First-principles data

## orthorhombic NiNb2Si2 [Immm], vanadium replacing niobium, 25% V doping
PBEsol+DMFT results
largest long-lived d-shell local moment in the paramagnetic state: 0.203 Bohr magnetons
largest instantaneous d-shell magnetic moment: 1.906 Bohr magnetons

## cubic Rh3HfB [Pm-3m], zirconium replacing hafnium, 1 out of 7
PBEsol results
energy of substitution: 0.10 eV

## rhombohedral ordered Hf0.5Ti0.5Ni(11-20) [R-3m], 6.2 Å thick film
PBEsol results
surface energy γ: 2.16 J m-2

## cubic Rh3ScC [Pm-3m], neutral rhodium-on-scandium antisite defect, supercell of 35 atoms
PBEsol results
remark: doubtful: the moment doesn't fit the electron count, so bands are partly filled on this k-mesh
M_tot per cell: 3.025 Bohr magnetons
maximum spin magnetic moment on a single atom: 1.427 Bohr magnetons

## Pt6Ni5Zn [Immm]
PBEsol results
mean atomic volume: 13.0 Å³ per atom

## monoclinic BaLi2SiSTe2Se [Cm]
PBEsol results
computed energy band gap: 1.30 eV

## rock-salt chromium(III) nitride(001), 4.1 Å thick film
LDA (VWN) results
remark: not the ground state; doubtful: it includes the strain energy of another functional's geometry
surface energy γ: 0.97 J m-2

## hexagonal AlIrTa [P-62m]
PET-MAD-S 1.6 (machine-learned potential) results
mean atomic volume: 15.5 Å³ per atom